When K at an interstitial site paired with a substitutional C impurity at the O site in low quartz (silicon(IV) oxide) (spin state with total moment 2 μB for defect charge +1 and 1 μB for defect charge 0, metastable form of the defect at charge 0) is calculated with r2SCAN (remark: such values missed their lab check), the emission width at 0 K (hole capture at charge 0) is 0.62 eV.